orthorhombic RuCuZn6 [Cmmm] | DFT-r2SCAN | shear modulus: 44.9 GPa | Young's modulus: 121 GPa | Poisson ratio: 0.35 | density: 8.62 g/cm³ | hydrostatic bulk modulus: 130 GPa | universal anisotropy index: 5.8
orthorhombic Sr6Ti3MoO14 [Pmm2] | r2SCAN+U | shear modulus: 89.6 GPa | Young's modulus: 225 GPa | Poisson ratio: 0.26 | density: 5.21 g/cm³ | hydrostatic bulk modulus: 154 GPa | universal anisotropy index: 0.10